r²SCAN run on AsInLi (space group P-3m1, No. 164) finished: density = 4.770 g/cm³, average nearest-neighbor distance ⟨dNN⟩ = 2.657 Å, a-axis length = 4.209 Å, lattice parameter c = 8.925 Å, average of the 7 shortest interatomic distances from the As site = 2.674 Å
HSE run on Cs3Li2P2Rb (space group Pm, No. 6) finished: density = 3.356 g/cm³, average nearest-neighbor distance ⟨dNN⟩ = 3.024 Å, a-axis length = 6.603 Å, b lattice parameter = 6.326 Å, lattice parameter c = 6.955 Å, cell angle beta (conventional cell) = 107.5 °
r²SCAN run on AlCSc3 (space group P6_3/mmc, No. 194) finished: density = 3.088 g/cm³, average nearest-neighbor distance ⟨dNN⟩ = 2.408 Å, a-axis length = 6.335 Å, lattice parameter c = 5.380 Å, average of the 6 shortest interatomic distances from the C site = 2.218 Å
r²SCAN run on Al3IrTi (space group P3m1, No. 156) finished: density = 6.323 g/cm³, average nearest-neighbor distance ⟨dNN⟩ = 2.579 Å, a-axis length = 4.274 Å, lattice parameter c = 5.330 Å, average of the 11 shortest interatomic distances from the Ir site = 2.689 Å
r²SCAN run on AgAl3Ti4 (space group I4/mmm, No. 139) finished: density = 4.865 g/cm³, average nearest-neighbor distance ⟨dNN⟩ = 2.824 Å, a-axis length = 5.647 Å, lattice parameter c = 8.140 Å, average distance between Al and its 12 nearest neighbours = 2.842 Å, average distance between Ag and its 12 nearest neighbours = 2.842 Å
r²SCAN run on GaNiSc (space group P6_3/mmc, No. 194) finished: density = 6.181 g/cm³, average nearest-neighbor distance ⟨dNN⟩ = 2.572 Å, a-axis length = 4.202 Å, lattice parameter c = 6.093 Å, average of the 10 shortest interatomic distances from the Ga site = 2.751 Å
r²SCAN run on AlInZr2 (space group I4/mmm, No. 139) finished: density = 6.533 g/cm³, average nearest-neighbor distance ⟨dNN⟩ = 3.075 Å, a-axis length = 4.359 Å, lattice parameter c = 8.675 Å, average of the 12 shortest interatomic distances from the Al site = 3.077 Å
r²SCAN run on FrCsAgGaF6 (space group F-43m) finished: density = 6.208 g/cm³, average nearest-neighbor distance ⟨dNN⟩ = 2.219 Å, a-axis length = 8.848 Å, average distance between Fr and its 12 nearest neighbours = 3.143 Å, average distance between Cs and its 12 nearest neighbours = 3.143 Å